Simulation summary

| Compound | Space group | Method | V_0 (MLIP-relaxed structure) [A^3/atom] | Formation energy from a machine learning potential at its own optimized geometries [eV/atom] | ΔE_MLIP vs. competing phases (all phases MLIP-relaxed) [meV per atom] |
|---|---|---|---|---|---|
| CoRhGa2Ge | P3m1 | the learned potential PET-OMATPES, at its own relaxed structure and not DFT's | 14.47 | -0.316 | 78 |